DFT results

Within GGA-PBE, ordered Sc0.75Al0.25N in C2/m (+2.25% shear strain between [100] and [010]) (remark: doubtful) is found to have a mean electron mass of 0.29 electron masses.

WC-type NbN (+3.6% shear strain between [1-100] and [11-20]) was studied in GGA-PBEsol, where its lowest optical phonon at the zone centre (negative if imaginary) equals 523.2 cm⁻¹.

Cd2PI in R3m was studied in PBE+D3(BJ), where its lowest optical phonon at the zone centre (negative if imaginary) equals 37.66 cm⁻¹.

Within PET-OMat-S (machine-learned potential), AlGa2B3N6 in P3m1 is found to have a bulk modulus of 235 GPa.